Simulation summary

| crystal | space group | system | method | remark | result |
|---|---|---|---|---|---|
| YMo2SbO9 | C2/c, No. 15 | Cr replacing Mo (Cr_Mo), site 8f at 0.25 0.19 0.7, in the growth that favours it most | r²SCAN with HSE06 band edges | further charges may be stable | formation energy E_f of the defect with charge 0 for a Fermi level at the top of the valence band 1.89 eV; formation energy E_f of the defect with charge -1 for a Fermi level at the top of the valence band 4.93 eV; formation energy E_f of the defect with charge -2 for a Fermi level at the top of the valence band 8.50 eV |
| periclase (MgO) | - | In replacing Mg (In_Mg), in the growth that favours it most | r²SCAN with HSE06 band edges | further charges may be stable | formation energy E_f of the defect with charge +1 for a Fermi level at the top of the valence band -2.39 eV; formation energy E_f of the defect with charge -1 for a Fermi level at the top of the valence band 9.41 eV |
| ZnGa2GeN4 | I-42m, No. 121 | O replacing N (O_N), in equilibrium with the phases into which the crystal would decompose | r²SCAN with HSE06 band edges | - | formation energy E_f of the defect with charge +1 for a Fermi level at the top of the valence band -1.40 eV; formation energy E_f of the defect with charge 0 for a Fermi level at the top of the valence band 1.56 eV |
| ordered Mg0.2Cd0.8S | I-4, No. 82 | Li replacing Mg (Li_Mg), in the growth that favours it most | r²SCAN+rVV10 with HSE06 band edges | - | formation energy E_f of the defect with charge +1 for a Fermi level at the top of the valence band 0.84 eV; formation energy E_f of the defect with charge 0 for a Fermi level at the top of the valence band 1.21 eV; formation energy E_f of the defect with charge -1 for a Fermi level at the top of the valence band 1.66 eV |